## InGaZnO₄ in a low-density amorphous state at 4.75 g/cm³, O atom (bonded to 2 In and 1 Zn; 2.85 Å from the defect) at interstitial H (charge +1; as a hydroxyl; nearest metals Ga at 2.6 Å, In at 2.8 Å, Ga at 2.9 Å, Zn at 3.0 Å and Zn at 3.4 Å)
LAK on r²SCAN geometries results
remark: such values missed their lab check; a learned potential made the glass; the sign means little, as η is near 1
quadrupole coupling C_Q of ¹⁷O: -5.11 MHz